First-principles data

GGA-PBEsol gives S substituting for F in KFeFCl2 [P4/mmm] (1 in 6) (remark: doubtful) a total spin magnetic moment of the cell of 0.000 Bohr magnetons and a maximum local spin moment of 3.343 Bohr magnetons.
r²SCAN+rVV10 gives a substitutional Bi impurity at the Te site (next to 1 Ag and 2 In) in tetragonal AgIn4AlTe8 [P-42m] (1 of 16 replaced) (remark: doubtful) a total spin magnetic moment of the cell of 0.333 Bohr magnetons and a maximum local spin moment of 0.145 Bohr magnetons.
GGA-PBEsol gives a substitutional Zn impurity at the Ga site in tetragonal Ga2SiS [I-42d] (1 of 20 replaced) (remark: doubtful) a total spin magnetic moment of the cell of 0.417 Bohr magnetons and a maximum local spin moment of 0.049 Bohr magnetons.
r²SCAN gives a neutral vacant H site (next to 1 P) in monoclinic K2H6CoP2O8 [C2/m] (38 atoms/cell) (remark: doubtful) a total spin magnetic moment of the cell of 7 Bohr magnetons.
GGA-PBEsol predicts that a neutral vacant vanadium site in scheelite-type yttrium orthovanadate [I4_1/a] (24 atoms/cell) has a total spin magnetic moment of the cell of 5 Bohr magnetons and a maximum local spin moment of 0.928 Bohr magnetons.
LDA gives a neutral vacant In site (site 3 of 7) in triclinic In7GaPAs7 [P1] (32 atoms/cell) (remark: doubtful) a total spin magnetic moment of the cell of 0.001 Bohr magnetons and a maximum local spin moment of 0.000 Bohr magnetons.
GGA-PBEsol gives a substitutional Si impurity at the Al site in orthorhombic CsAlSe2 [Ama2] (1 of 8 replaced) a total spin magnetic moment of the cell of 1 Bohr magnetons and a maximum local spin moment of 0.218 Bohr magnetons.
HSE06 gives a substitutional Se impurity at the Sb site in trigonal U2SbN2 [P-3m1] (1 of 6 replaced) a total spin magnetic moment of the cell of 19.45 Bohr magnetons and a maximum local spin moment of 1.412 Bohr magnetons.
GGA-PBEsol gives a substitutional Sn impurity at the Bi site in a sheet of NiBi2F8 (1 of 6 replaced) (remark: not the ground state) a total spin magnetic moment of the cell of 7 Bohr magnetons and a maximum local spin moment of 1.678 Bohr magnetons.
r²SCAN gives K substituting for Ca in CaF2 [Fm-3m] (6.25% K) (remark: doubtful: the moment doesn't fit the electron count, so bands are partly filled on this k-mesh) a total spin magnetic moment of the cell of 0.797 Bohr magnetons and a maximum local spin moment of 0.047 Bohr magnetons.
WC gives a substitutional P impurity at the O site (4-fold site) in orthorhombic calcium titanate [Imma] (1 of 24 replaced) a total spin magnetic moment of the cell of 1 Bohr magnetons and a maximum local spin moment of 0.523 Bohr magnetons.
PBEsol+SOC gives a substitutional B impurity at the C site in tetragonal HgCoC4N4S4 [I-4] (12.5% B-doped) a total spin magnetic moment of the cell of 6.993 Bohr magnetons, a maximum local spin moment of 2.607 Bohr magnetons and a maximum on-site orbital magnetic moment (absolute value) of 0.130 Bohr magnetons.